DFT results

a (100)-oriented GaFrSSe surface (space group P-1, no. 2) (5.5 Å thick film) was studied in HSE06 hybrid DFT, where its electron affinity (EA) equals 1.96 eV.
a (100)-oriented RaLi₂SiS₄ surface (space group I-42m, no. 121) (16.5 Å thick film) was studied in r2SCAN meta-GGA, where its electron affinity (EA) equals 2.99 eV.
Within GGA-PBEsol, a (11-20)-oriented KTe surface (space group P6₃/mmc, no. 194) (8.3 Å thick film) is found to have an electron affinity (EA) of 3.05 eV.
Within GGA-PBEsol, a (010)-oriented Bi₂ZnO₄ surface (space group C2/m, no. 12) (3.4 Å thick film) is found to have an electron affinity (EA) of 3.70 eV.